Simulation summary

[MACE-MPA-0 (machine-learned potential)] ytterbium telluride in #225, on the lattice of EuTe (remark: without LO-TO splitting): highest-frequency Γ mode without LO–TO splitting = 83 cm⁻¹; vs measured: unstrained YbTe (Fm-3m): zone-centre TO phonon = 98 cm⁻¹ (IR)